Computed values

Calculations on the decomposition of surface-bound CH₂CHCH₂ to surface-bound CH₂CCH₂ and hydrogen adatom on Mo(321) with optB88-vdW//rev-vdW-DF2 (remark: not checked against measurements) yield a reaction energy with each species adsorbed separately of 0.03 eV.

With optB88-vdW//rev-vdW-DF2, we obtain for the reaction CH2CHCHCH* + O* → CH2CHCHC* + OH* on Ru(10-11) (remark: not checked against measurements) a reaction energy with each species adsorbed separately of -0.02 eV.